Calculated properties

According to PET-OMat-S (machine-learned potential), AgInSTe [R3m, rhombohedral] has a compression modulus of 42 GPa.

According to DFT (LDA), Fe2Co5Ni [I4/mmm] has a net magnetization of 1.5 μB/atom.